DFT results

[DFT-r2SCAN] amorphous In-Ga-Zn oxide (In:Ga:Zn = 1:2:1), O atom (bonded to 1 In and 2 Ga; 2.84 Å from the defect) at an O vacancy holding two H (charge 0; as two H on metals; the missing O was bonded to 1 In, 1 Ga and 1 Zn; nearest metals Zn at 1.8 Å, Ga at 2.1 Å, In at 2.6 Å, Ga at 3.1 Å and Ga at 3.2 Å) (remark: such values missed their lab check; a learned potential made the glass): quadrupole coupling C_Q of ¹⁷O = 5.57 MHz, field-gradient asymmetry η = 0.35
[r2SCAN with a full core hole] amorphous In-Zn oxide (In:Zn = 5:1), O atom (neighbours In at 2.09 Å (which has 5 O), In at 2.09 Å (6 O), In at 2.11 Å (6 O)), defect-free, quenched sample 6, 1 eV broadening, energy scale calibrated to ZnO's measured peak (remark: not checked against measurements; a learned potential made the glass): peak cross-section of the O K-edge absorption (1st of 3 peaks) = 0.90 Mb, peak cross-section of the O K-edge absorption (2nd of 3 peaks) = 0.84 Mb, peak cross-section of the O K-edge absorption (3rd of 3 peaks) = 0.46 Mb